First-principles data

compound  case  method  remark  upper limit of the stable charge-state range [e]
elemental silicon (Si)  ruthenium interstitial  r2SCAN with HSE06 band edges  a lower state may be missing  1